Relaxed structures from a DFT study of interstitial C near the interface of Al2O3 on 4H-SiC(0001)

They can include metastable forms and reference structures, such as a clean host or a free molecule. Learned potentials proposed many of the starting structures, and made any amorphous part.

A periodic cell (Al50C76H4O81Si75, charge +2), relaxed in r2SCAN:
286
Lattice="11.0974 0 0 -0.4268 11.0892 0 0.2194 0.2714 24.2736" pbc="T T T"
C 8.17 0.793 0.118
C 10.314 3.073 0.225
C 7.302 3.74 0.223
C 4.266 4.431 0.181
C 6.475 6.65 0.229
C 0.432 8.202 0.209
C 5.58 9.625 0.179
C 0.051 0.087 0.291
C 5.161 1.508 0.315
C 3.419 7.5 0.258
C 8.673 8.91 0.252
C 2.577 10.468 0.291
C 2.197 2.33 0.385
C 1.28 5.23 0.389
C 9.447 5.971 0.43
Si 6.475 0.261 0.802
Si 8.594 2.513 0.796
Si 5.593 3.261 0.842
Si 4.728 6.18 0.762
Si 6.884 8.394 0.789
Si 0.443 1.833 0.891
Si 7.719 5.441 0.909
Si 1.694 7.008 0.867
Si 3.914 9.196 0.891
Si 0.86 9.891 0.888
Si 8.99 10.677 0.851
Si 3.478 1.065 0.986
Si 2.623 4.047 1.013
Si 9.904 7.691 0.985
Si 10.69 4.732 1.058
C 6.453 0.285 2.726
C 8.583 2.508 2.731
C 4.718 6.213 2.704
C 6.892 8.428 2.713
C 3.454 1.046 2.83
C 0.472 1.791 2.787
C 5.584 3.255 2.752
C 7.716 5.458 2.794
C 1.734 6.956 2.776
C 9.865 7.695 2.842
C 3.873 9.189 2.769
C 0.895 9.914 2.781
C 9.007 10.656 2.755
C 2.599 4.012 2.857
C 10.699 4.728 2.889
Si 1.736 0.545 3.421
Si 9.85 1.289 3.397
Si 6.874 2.015 3.365
Si 3.894 2.775 3.437
Si 8.978 4.22 3.435
Si 6 4.981 3.385
Si 3.029 5.748 3.415
Si 8.144 7.191 3.405
Si 5.169 7.934 3.351
Si 2.168 8.678 3.408
Si 10.28 9.428 3.419
Si 7.299 10.151 3.375
Si 4.326 10.896 3.407
Si 0.89 3.498 3.465
Si 0.041 6.465 3.46
C 1.736 0.538 5.317
C 9.847 1.282 5.304
C 6.861 2.011 5.28
C 3.878 2.759 5.323
C 0.888 3.491 5.345
C 8.985 4.225 5.325
C 5.999 4.975 5.288
C 3.021 5.727 5.312
C 0.033 6.453 5.34
C 8.139 7.193 5.301
C 5.157 7.931 5.267
C 2.165 8.67 5.307
C 10.275 9.421 5.314
C 7.288 10.146 5.285
C 4.304 10.889 5.302
Si 6.436 0.289 5.913
Si 3.446 1.03 5.925
Si 0.455 1.765 5.942
Si 8.558 2.502 5.929
Si 5.589 3.248 5.917
Si 2.597 3.996 5.935
Si 10.696 4.722 5.949
Si 7.707 5.468 5.918
Si 4.732 6.211 5.913
Si 1.737 6.946 5.941
Si 9.845 7.691 5.931
Si 6.858 8.422 5.91
Si 3.876 9.159 5.911
Si 0.885 9.899 5.933
Si 8.989 10.646 5.925
C 6.416 0.28 7.815
C 3.436 1.026 7.825
C 0.453 1.758 7.839
C 8.548 2.498 7.829
C 5.584 3.243 7.814
C 2.592 3.989 7.828
C 10.693 4.714 7.842
C 7.714 5.468 7.806
C 4.731 6.202 7.805
C 1.727 6.93 7.833
C 9.844 7.687 7.821
C 6.852 8.415 7.804
C 3.865 9.152 7.815
C 0.883 9.885 7.831
C 8.981 10.641 7.824
Si 8.11 0.771 8.448
Si 5.143 1.52 8.436
Si 2.162 2.269 8.442
Si 7.284 3.76 8.442
Si 4.306 4.478 8.429
Si 9.416 5.966 8.449
Si 6.439 6.688 8.444
Si 3.438 7.416 8.426
Si 8.552 8.907 8.441
Si 5.577 9.635 8.439
Si 2.586 10.387 8.44
Si 10.699 11.112 8.446
Si 10.255 2.984 8.453
Si 1.303 5.205 8.464
Si 0.45 8.16 8.465
C 4.31 4.47 10.325
C 9.43 5.976 10.332
C 6.446 6.676 10.343
C 3.423 7.393 10.314
C 8.543 8.906 10.332
C 5.56 9.611 10.346
C 10.7 11.092 10.348
C 8.068 0.758 10.366
C 5.119 1.524 10.355
C 2.161 2.283 10.369
C 10.231 2.966 10.357
C 7.28 3.777 10.351
C 1.299 5.183 10.384
C 0.457 8.146 10.39
C 2.587 10.384 10.373
Si 3.406 1.033 10.902
Si 0.443 1.744 10.909
Si 8.495 2.491 10.899
Si 5.589 3.258 10.924
Si 4.741 6.195 10.929
Si 3.861 9.092 10.889
Si 8.956 10.627 10.901
Si 6.343 0.24 10.977
Si 2.623 4.017 10.968
Si 10.665 4.71 10.969
Si 7.756 5.503 11.019
Si 1.733 6.892 10.968
Si 9.825 7.693 10.975
Si 6.844 8.385 10.995
Si 0.888 9.863 10.984
H 0.564 1.659 12.385
H 4.709 6.188 12.422
O 9.004 10.672 12.545
O 6.035 0.204 12.608
O 8.3 2.521 12.557
O 5.593 3.213 12.604
O 2.859 4.149 12.645
O 10.543 4.681 12.565
O 1.86 6.854 12.645
O 6.842 8.242 12.612
O 3.801 8.998 12.554
O 3.323 1.204 12.712
O 7.982 5.621 12.678
O 9.694 7.858 12.65
O 0.976 9.711 12.654
Al 9.208 4.076 13.567
Al 8.043 7.357 13.567
Al 2.151 8.401 13.649
Al 4.566 10.251 13.564
C 2.409 1.179 13.727
Al 4.112 3.188 13.69
Al 9.995 9.374 13.708
Al 9.523 0.951 13.758
Al 6.875 2.404 13.811
O 10.276 2.52 13.941
Al 2.627 5.528 13.93
O 2.504 2.231 14.43
O 10.376 11.018 14.441
O 7.924 1.017 14.576
O 8.562 8.882 14.627
O 2.935 9.937 14.566
Al 1.015 10.638 14.583
O 5.202 2.07 14.679
O 7.72 3.785 14.651
O 4.088 4.615 14.79
O 2.939 7.13 14.762
O 0.51 8.809 14.778
Al 0.247 3.315 15.003
O 1.412 4.701 15.003
O 10.077 4.743 15.159
O 7.774 6.695 15.25
O 5.349 10.26 15.177
Al 6.762 11.171 15.828
Al 7.806 5.053 15.888
Al 0.25 5.576 16.086
Al 3.928 9.595 16.135
Al 4.814 1.491 16.279
Al 8.165 8.381 16.274
Al 4.488 4.495 16.502
Al 2.89 7.21 16.532
O 0.713 10.76 16.479
O 10.998 2.473 16.55
O 1.028 6.99 16.663
Al 0.419 8.693 16.666
O 6.294 4.397 16.847
O 6.458 1.392 16.902
O 4.589 7.991 16.868
O 2.388 8.937 16.886
O 7.455 10.039 16.947
O 3.552 11.181 16.919
O 9.741 8.484 17.138
O 4.092 2.855 17.162
O 8.98 5.171 17.295
O 3.293 5.596 17.336
Al 0.301 0.996 17.44
Al 10.094 3.651 17.746
O 0.436 4.76 17.691
O 7.307 7.458 17.706
Al 6.884 2.907 17.808
Al 2.002 10.55 17.782
O 8.591 2.701 18.052
O 1.907 1.183 18.273
Al 5.661 7.81 18.276
Al 8.687 6.535 18.383
Al 1.95 5.215 18.51
O 9.746 11.285 18.473
Al 3.319 2.182 18.619
O 0.606 9.136 18.575
Al 7.156 10.36 18.708
O 5.57 9.536 18.89
Al 9.938 9.137 19
O 10.686 2.672 19.195
O 2.432 3.603 19.264
O 2.705 10.105 19.316
Al 9.225 1.502 19.362
O 6.172 3.495 19.404
O 9.861 7.29 19.439
O 7.447 0.881 19.491
O 4.649 1.227 19.467
O 5.382 6.5 19.556
O 8.218 9.332 19.605
O 1.727 6.514 19.719
Al 4.326 10.494 19.707
O 8.161 5.539 19.753
Al 1.822 8.5 19.809
Al 6.5 5.162 19.98
Al 1.028 2.886 20.132
Al 5.884 2.113 20.527
O 3.453 8.238 20.551
Al 9.453 6.314 20.941
O 10.229 9.746 20.922
O 1.536 1.391 21.012
Al 4.416 6.96 21.112
O 9.648 1.211 21.177
O 0.678 4.232 21.185
Al 8.543 9.213 21.411
Al 11.172 0.299 21.483
Al 1.503 5.866 21.464
O 1.391 9.102 21.503
O 4.536 10.395 21.464
O 4.401 2.589 21.613
O 3.419 5.518 21.613
O 8.29 7.425 21.705
O 7.205 2.361 21.805
O 6.47 5.178 21.799
O 11.028 6.874 21.757
O 5.749 7.929 21.871
O 7.294 10.401 21.943
O 9.256 4.712 22.019
Al 2.966 1.46 22.146
Al 3.041 9.371 22.053
Al 8.288 0.978 22.372
Al 7.667 3.981 22.54
Al 0.02 8.546 22.541
Al 5.788 9.647 22.493
Al 3.908 4.099 22.632
Al 6.899 6.819 22.581
Al 10.846 4.215 22.744
O 2.743 10.974 23.038
O 0.404 0.383 23.137
O 3.502 8.02 23.088
O 9.386 9.176 23.107
O 2.578 2.838 23.18
O 1.232 5.265 23.231
H 5.353 1.77 23.495
H 9.718 6.288 23.616

A periodic cell (Al50C76H4O81Si75), relaxed in r2SCAN:
286
Lattice="11.0974 0 0 -0.4268 11.0892 0 0.2194 0.2714 24.2736" pbc="T T T"
C 8.164 0.777 0.123
C 10.314 3.057 0.214
C 7.302 3.727 0.21
C 4.267 4.417 0.173
C 6.47 6.635 0.221
C 0.423 8.185 0.21
C 5.572 9.608 0.178
C 0.042 0.07 0.291
C 5.162 1.494 0.312
C 3.413 7.494 0.262
C 8.664 8.892 0.258
C 2.571 10.458 0.276
C 2.199 2.315 0.372
C 1.278 5.212 0.372
C 9.447 5.956 0.425
Si 6.473 0.243 0.798
Si 8.594 2.499 0.783
Si 5.596 3.248 0.832
Si 4.725 6.167 0.753
Si 6.878 8.379 0.781
Si 8.985 10.662 0.85
Si 0.445 1.818 0.878
Si 7.717 5.427 0.894
Si 1.69 6.993 0.857
Si 3.909 9.186 0.887
Si 0.859 9.875 0.877
Si 3.478 1.051 0.973
Si 2.625 4.032 0.997
Si 10.692 4.715 1.043
Si 9.9 7.675 0.983
C 6.462 0.271 2.722
C 8.594 2.497 2.724
C 5.596 3.243 2.744
C 4.727 6.2 2.698
C 6.9 8.413 2.707
C 3.465 1.033 2.822
C 0.484 1.778 2.778
C 2.611 3.998 2.846
C 7.726 5.446 2.784
C 1.744 6.94 2.77
C 9.874 7.679 2.839
C 3.882 9.178 2.767
C 0.906 9.9 2.773
C 9.016 10.643 2.753
C 10.712 4.713 2.879
Si 5.18 7.921 3.346
Si 1.75 0.532 3.412
Si 9.864 1.277 3.388
Si 6.887 2.003 3.357
Si 3.908 2.763 3.427
Si 8.991 4.209 3.425
Si 6.012 4.97 3.378
Si 3.041 5.733 3.408
Si 8.154 7.177 3.399
Si 2.18 8.664 3.401
Si 10.292 9.414 3.409
Si 7.31 10.135 3.368
Si 4.337 10.884 3.402
Si 0.905 3.485 3.456
Si 0.054 6.45 3.453
C 1.759 0.527 5.309
C 9.873 1.272 5.298
C 6.884 2.001 5.271
C 3.904 2.748 5.314
C 0.913 3.48 5.339
C 9.009 4.216 5.316
C 6.022 4.966 5.28
C 3.045 5.712 5.306
C 0.058 6.441 5.333
C 8.159 7.18 5.293
C 5.179 7.917 5.258
C 2.187 8.656 5.297
C 10.297 9.408 5.299
C 7.311 10.132 5.273
C 4.326 10.877 5.293
Si 6.461 0.274 5.904
Si 3.475 1.019 5.921
Si 0.483 1.755 5.934
Si 8.581 2.494 5.92
Si 5.617 3.241 5.915
Si 2.627 3.982 5.933
Si 10.721 4.714 5.941
Si 7.73 5.457 5.917
Si 4.756 6.199 5.916
Si 1.765 6.934 5.94
Si 9.867 7.68 5.922
Si 6.88 8.409 5.908
Si 3.902 9.145 5.907
Si 0.907 9.884 5.92
Si 9.013 10.632 5.91
C 6.456 0.263 7.786
C 3.479 1.011 7.812
C 0.493 1.751 7.849
C 8.581 2.49 7.816
C 5.624 3.24 7.803
C 2.632 3.973 7.826
C 10.731 4.712 7.834
C 7.748 5.458 7.8
C 4.762 6.191 7.805
C 1.767 6.919 7.824
C 9.874 7.68 7.802
C 6.882 8.404 7.795
C 3.899 9.138 7.795
C 0.913 9.871 7.809
C 9.015 10.629 7.803
Si 8.143 0.756 8.435
Si 5.201 1.509 8.428
Si 2.232 2.254 8.438
Si 10.277 2.993 8.422
Si 4.346 4.467 8.445
Si 9.447 5.965 8.444
Si 6.472 6.679 8.45
Si 3.478 7.413 8.443
Si 8.583 8.899 8.438
Si 5.605 9.626 8.444
Si 2.623 10.366 8.435
Si 10.728 11.084 8.414
Si 7.321 3.753 8.456
Si 1.353 5.197 8.469
Si 0.482 8.143 8.456
C 8.122 0.747 10.319
C 5.202 1.514 10.293
C 4.348 4.453 10.334
C 9.475 5.98 10.312
C 6.487 6.667 10.334
C 3.471 7.392 10.331
C 8.584 8.912 10.316
C 5.593 9.606 10.336
C 2.62 10.358 10.313
C 10.739 11.087 10.347
C 2.23 2.247 10.419
C 10.274 2.974 10.355
C 7.34 3.768 10.365
C 1.365 5.172 10.373
C 0.492 8.136 10.353
Si 0.492 1.747 10.579
Si 8.53 2.457 10.918
Si 5.635 3.232 10.929
Si 10.729 4.742 10.948
Si 4.785 6.185 10.944
Si 3.89 9.104 10.935
Si 8.977 10.63 10.915
Si 6.409 0.234 10.997
Si 3.537 0.964 10.958
Si 2.672 3.994 11.026
Si 7.807 5.512 11.034
Si 1.774 6.894 10.977
Si 9.867 7.704 10.98
Si 6.878 8.388 10.991
Si 0.944 9.841 10.973
H 4.764 6.178 12.431
O 10.665 4.756 12.528
O 9.06 10.735 12.537
O 6.201 0.169 12.605
O 3.699 0.886 12.56
O 8.393 2.364 12.552
O 5.66 3.224 12.582
O 1.857 6.865 12.636
O 9.741 7.901 12.629
O 6.905 8.245 12.586
O 3.756 9.129 12.582
O 0.907 9.67 12.61
O 2.872 4.061 12.693
O 8.057 5.686 12.663
Al 4.233 10.71 13.44
H 1.796 1.562 13.519
Al 8.094 7.42 13.588
Al 9.443 4.304 13.697
Al 2.072 8.479 13.683
Al 10.078 9.452 13.708
Al 9.529 1.085 13.769
Al 4.246 3.134 13.79
Al 7.049 2.521 13.85
O 10.325 2.69 14.015
Al 2.564 5.481 13.98
O 10.355 11.108 14.457
C 1.947 1.569 14.618
O 7.894 3.902 14.604
O 8.649 8.897 14.622
O 2.763 9.992 14.607
O 7.996 1.101 14.678
O 3.335 1.923 14.827
O 5.581 2.395 14.812
O 4.048 4.669 14.786
O 2.823 7.134 14.766
O 0.456 8.886 14.829
Al 0.974 10.81 14.894
O 1.281 4.623 15.002
Al 0.626 2.886 15.059
O 9.83 5.412 15.056
O 5.074 10.679 15.155
O 7.562 6.846 15.254
Al 7.061 0.223 15.836
Al 7.932 5.204 15.805
Al 0.169 5.569 16.039
Al 4.646 1.508 16.072
Al 3.8 9.727 16.115
Al 8.091 8.429 16.24
Al 4.516 4.529 16.48
Al 2.842 7.255 16.523
O 10.837 2.462 16.616
O 0.978 6.97 16.688
Al 0.34 8.669 16.702
O 0.5 10.67 16.694
O 6.321 4.496 16.812
O 4.54 8.099 16.808
O 2.31 8.961 16.94
O 7.315 10.062 16.891
O 6.316 1.387 16.992
O 3.403 11.248 17.041
O 4.151 2.916 17.192
O 9.649 8.469 17.187
O 8.961 5.164 17.327
O 3.285 5.643 17.321
Al 0.169 1.008 17.531
Al 6.78 2.961 17.715
O 0.385 4.731 17.665
O 7.263 7.488 17.727
Al 10.012 3.645 17.785
Al 1.895 10.547 17.879
O 8.481 2.715 18.125
Al 5.604 7.838 18.214
O 1.792 1.223 18.348
Al 1.914 5.208 18.444
Al 8.652 6.566 18.369
Al 3.311 2.16 18.534
O 9.607 11.287 18.546
O 0.535 9.083 18.654
Al 7.086 10.377 18.684
O 5.508 9.538 18.899
Al 9.864 9.13 19.017
O 10.608 2.669 19.241
O 2.415 3.6 19.219
Al 9.118 1.53 19.411
O 6.13 3.497 19.387
O 2.617 10.107 19.412
O 4.574 1.224 19.507
O 5.346 6.5 19.517
O 9.806 7.3 19.47
O 7.349 0.861 19.591
O 8.143 9.345 19.619
O 1.687 6.473 19.71
Al 4.263 10.512 19.685
O 8.126 5.555 19.755
Al 1.759 8.454 19.832
Al 6.467 5.153 19.933
Al 1.03 2.843 20.066
Al 5.907 2.071 20.461
O 3.394 8.194 20.56
Al 9.414 6.302 20.933
O 10.183 9.74 20.945
O 1.503 1.379 21.034
Al 4.401 6.928 21.05
O 9.605 1.208 21.214
O 0.687 4.177 21.176
Al 1.488 5.82 21.432
Al 8.5 9.204 21.41
Al 11.136 0.298 21.486
O 1.351 9.062 21.534
O 4.503 10.36 21.451
O 4.418 2.576 21.626
O 3.412 5.502 21.61
O 8.265 7.415 21.725
O 7.187 2.356 21.811
O 6.444 5.165 21.78
O 10.999 6.835 21.761
O 5.711 7.899 21.86
O 9.242 4.69 22.012
Al 3.011 9.353 22.029
O 7.263 10.377 21.984
Al 2.977 1.454 22.107
Al 8.246 0.962 22.378
Al 7.646 3.97 22.513
Al -0.017 8.514 22.538
Al 5.744 9.617 22.481
Al 3.922 4.078 22.608
Al 6.864 6.796 22.564
Al 10.841 4.181 22.712
O 2.729 10.969 23.029
O 0.376 0.35 23.142
O 3.497 8.046 23.108
O 9.366 9.149 23.119
O 2.585 2.818 23.175
O 1.223 5.24 23.22
H 5.353 1.758 23.491
H 9.723 6.27 23.611

A periodic cell (Al50C76H4O81Si75, charge -2), relaxed in r2SCAN:
286
Lattice="11.0974 0 0 -0.4268 11.0892 0 0.2194 0.2714 24.2736" pbc="T T T"
C 8.163 0.772 0.113
C 10.314 3.056 0.207
C 7.302 3.726 0.21
C 4.26 4.424 0.174
C 6.472 6.634 0.231
C 0.421 8.189 0.205
C 5.576 9.601 0.189
C 0.039 0.067 0.286
C 5.16 1.495 0.308
C 3.408 7.492 0.283
C 8.662 8.891 0.26
C 2.57 10.466 0.254
C 2.195 2.315 0.366
C 1.275 5.215 0.365
C 9.444 5.958 0.423
Si 6.473 0.243 0.793
Si 8.592 2.495 0.777
Si 5.592 3.25 0.826
Si 4.722 6.17 0.762
Si 6.879 8.377 0.794
Si 8.982 10.662 0.849
Si 0.443 1.817 0.872
Si 7.717 5.426 0.899
Si 1.683 6.994 0.862
Si 3.905 9.19 0.886
Si 0.86 9.878 0.87
Si 3.473 1.053 0.964
Si 2.618 4.033 0.995
Si 10.688 4.715 1.035
Si 9.9 7.678 0.98
C 6.454 0.275 2.719
C 8.586 2.498 2.719
C 5.587 3.248 2.74
C 4.72 6.204 2.704
C 6.892 8.415 2.715
C 3.456 1.037 2.814
C 0.475 1.78 2.772
C 2.601 4.002 2.843
C 7.718 5.448 2.787
C 1.732 6.943 2.772
C 9.866 7.683 2.837
C 3.873 9.185 2.767
C 0.9 9.904 2.768
C 9.007 10.645 2.752
C 10.703 4.717 2.872
Si 1.741 0.536 3.41
Si 9.854 1.28 3.39
Si 6.878 2.007 3.357
Si 3.897 2.766 3.426
Si 8.982 4.21 3.426
Si 6.003 4.973 3.382
Si 3.03 5.737 3.411
Si 8.146 7.181 3.404
Si 5.169 7.927 3.352
Si 2.17 8.669 3.403
Si 10.284 9.418 3.41
Si 7.301 10.141 3.373
Si 4.327 10.89 3.404
Si 0.894 3.487 3.455
Si 0.043 6.453 3.455
C 1.745 0.534 5.301
C 9.857 1.28 5.292
C 6.869 2.009 5.268
C 3.887 2.755 5.31
C 0.897 3.487 5.331
C 8.994 4.222 5.313
C 6.006 4.973 5.28
C 3.03 5.719 5.304
C 0.042 6.447 5.332
C 8.145 7.187 5.295
C 5.163 7.926 5.263
C 2.173 8.665 5.297
C 10.284 9.416 5.298
C 7.297 10.14 5.274
C 4.312 10.885 5.292
Si 6.447 0.283 5.91
Si 3.456 1.026 5.926
Si 0.467 1.761 5.94
Si 8.566 2.5 5.928
Si 5.599 3.248 5.917
Si 2.607 3.989 5.94
Si 10.706 4.718 5.947
Si 7.715 5.462 5.923
Si 4.738 6.207 5.921
Si 1.75 6.942 5.943
Si 9.852 7.688 5.927
Si 6.866 8.419 5.915
Si 3.885 9.156 5.915
Si 0.894 9.896 5.928
Si 9 10.643 5.919
C 6.438 0.277 7.79
C 3.454 1.024 7.806
C 0.472 1.759 7.823
C 8.56 2.501 7.814
C 5.6 3.25 7.799
C 2.606 3.984 7.822
C 10.707 4.716 7.826
C 7.724 5.466 7.801
C 4.74 6.203 7.806
C 1.748 6.931 7.822
C 9.853 7.689 7.801
C 6.864 8.417 7.799
C 3.879 9.153 7.804
C 0.895 9.885 7.808
C 8.999 10.643 7.802
Si 8.13 0.772 8.444
Si 5.169 1.521 8.427
Si 10.271 2.982 8.448
Si 4.319 4.475 8.448
Si 9.427 5.968 8.445
Si 8.568 8.918 8.443
Si 2.598 10.387 8.446
Si 10.715 11.115 8.444
Si 2.186 2.259 8.463
Si 7.295 3.758 8.463
Si 1.32 5.205 8.467
Si 6.449 6.691 8.454
Si 3.455 7.427 8.451
Si 0.463 8.159 8.454
Si 5.586 9.642 8.452
C 8.108 0.766 10.333
C 5.17 1.527 10.286
C 10.257 2.967 10.326
C 4.319 4.469 10.334
C 9.441 5.986 10.31
C 6.456 6.687 10.335
C 3.445 7.415 10.338
C 0.469 8.144 10.343
C 8.565 8.928 10.317
C 5.575 9.629 10.344
C 2.594 10.385 10.335
C 10.721 11.102 10.327
C 2.198 2.263 10.374
C 7.296 3.78 10.369
C 1.316 5.19 10.365
Si 0.471 1.749 10.92
Si 8.527 2.491 10.917
Si 10.677 4.713 10.948
Si 4.754 6.197 10.948
Si 3.867 9.134 10.946
Si 8.986 10.65 10.927
Si 6.392 0.267 10.979
Si 3.492 1.017 10.953
Si 5.593 3.238 10.966
Si 2.622 3.999 10.98
Si 7.77 5.52 11.031
Si 1.742 6.905 10.977
Si 9.844 7.706 10.966
Si 6.864 8.407 10.993
Si 0.896 9.859 10.964
H 0.501 1.71 12.396
H 4.735 6.187 12.435
O 10.549 4.667 12.524
O 6.177 0.264 12.593
O 3.644 1.003 12.596
O 8.374 2.459 12.56
O 5.55 3.153 12.611
O 2.763 4.073 12.638
O 1.828 6.881 12.631
O 9.738 7.886 12.613
O 6.908 8.272 12.588
O 3.755 9.194 12.588
O 0.866 9.655 12.609
O 9.067 10.75 12.554
O 7.996 5.685 12.66
Al 4.256 10.748 13.466
Al 9.268 4.173 13.647
Al 8.11 7.44 13.575
Al 3.791 2.791 13.743
Al 1.996 8.464 13.714
Al 10.201 9.421 13.72
Al 9.545 1.054 13.789
Al 6.835 2.41 13.805
Al 2.567 5.437 13.969
O 10.243 2.67 14.131
O 10.518 11.125 14.403
O 7.934 1.037 14.606
O 7.689 3.821 14.589
O 8.711 8.918 14.611
O 2.707 10.057 14.597
O 5.186 1.981 14.692
O 2.87 7.111 14.741
C 2.264 1.921 14.816
O 3.946 4.471 14.788
O 0.44 8.641 14.801
Al 1.169 11.155 14.85
O 1.183 4.716 14.933
Al 0.638 2.946 15.006
O 9.685 5.333 15.003
O 5.168 10.371 15.071
O 7.555 6.873 15.232
Al 7.845 5.181 15.76
Al 6.615 11.202 15.771
Al 0.044 5.614 15.945
Al 3.846 9.643 16.071
O 2.888 2.243 16.207
Al 8.133 8.418 16.217
Al 4.65 1.533 16.329
Al 4.519 4.509 16.457
Al 2.895 7.208 16.494
O 10.916 2.421 16.615
Al 0.417 8.653 16.64
O 0.645 10.705 16.593
O 6.316 4.544 16.755
O 1.023 6.886 16.768
O 4.565 8.022 16.825
O 6.368 1.351 16.891
O 2.335 8.904 16.883
O 7.35 10.025 16.878
O 9.714 8.475 17.143
O 3.536 11.114 17.061
O 8.868 5.145 17.294
O 3.262 5.601 17.275
Al 0.195 0.939 17.481
O 4.573 3 17.54
O 0.213 4.757 17.55
Al 6.659 2.957 17.724
Al 9.933 3.604 17.706
O 7.31 7.481 17.723
Al 1.973 10.527 17.882
Al 2.882 2.463 17.961
O 8.425 2.672 18.026
Al 5.65 7.8 18.211
Al 1.707 5.386 18.263
O 1.749 1.166 18.415
Al 8.673 6.529 18.354
O 9.653 11.248 18.509
O 0.576 9.128 18.614
Al 7.123 10.332 18.669
O 5.565 9.465 18.93
O 2.178 3.715 18.983
Al 9.9 9.12 18.963
O 10.53 2.704 19.229
Al 9.113 1.508 19.34
O 9.85 7.286 19.43
O 2.699 10.024 19.387
O 7.459 0.792 19.547
O 6.258 3.501 19.469
O 5.392 6.473 19.523
O 8.197 9.308 19.599
O 4.731 1.099 19.657
O 1.622 6.513 19.664
Al 4.336 10.47 19.723
O 8.179 5.557 19.769
Al 1.776 8.458 19.82
Al 0.983 2.855 20.005
Al 6.527 5.149 19.958
Al 5.865 2.104 20.502
O 3.363 8.108 20.602
Al 9.446 6.308 20.917
O 1.477 1.422 21.033
Al 4.429 6.887 21.035
O 10.206 9.73 20.961
O 9.615 1.195 21.198
O 0.707 4.18 21.159
Al 1.496 5.83 21.385
Al 8.519 9.195 21.386
Al 11.145 0.31 21.475
O 1.361 9.088 21.523
O 4.509 10.235 21.496
O 4.408 2.643 21.635
O 3.402 5.488 21.584
O 8.283 7.408 21.715
O 7.183 2.327 21.835
O 6.484 5.16 21.798
O 11.015 6.848 21.755
O 5.715 7.846 21.887
Al 2.997 1.471 22.041
O 9.264 4.682 22.019
Al 3.021 9.316 22.038
O 7.27 10.343 21.979
Al 8.253 0.937 22.347
Al 7.669 3.947 22.511
Al -0.016 8.544 22.517
Al 5.765 9.565 22.5
Al 3.888 4.091 22.616
Al 6.898 6.777 22.575
Al 10.867 4.17 22.697
O 2.729 10.987 23.008
O 0.356 0.311 23.138
O 3.477 8.019 23.136
O 9.358 9.135 23.123
O 2.577 2.805 23.172
O 1.233 5.24 23.208
H 5.35 1.762 23.488
H 9.719 6.271 23.61
